Computed values

compound  functional  smallest bond length between C of the adsorbate and Pt of the surface [Å]  C-H bond length of the adsorbed species [Å]  longest C-C bond length in the adsorbate [Å]  C-O bond length of the adsorbed species [Å]  O-H bond length of the adsorbed species [Å]
CH2C(CH)OH/Pt(111)  rev-vdW-DF2  2.03  1.10  1.50  1.38  0.98